Computed values

Calculations on K2Tl3InCl6 [C2] with r²SCAN yield a frequency of the lowest Γ-point optical mode (negative values denote imaginary frequencies) of -30.58 1/cm, a relative permittivity εr (electronic contribution, averaged over directions) of 3.532 and an isotropically averaged refractive index n(λ → ∞) of 1.879.